DFT results

With DFT-r2SCAN, we obtain for TaTi₂Si₃ in Pmmm, #47 a mean atomic volume of 14.6 Å^3/atom.
Calculations on RhBa in P6₃/mmc, #194 with DFT-HSE06 yield a mean atomic volume of 30.1 Å^3/atom.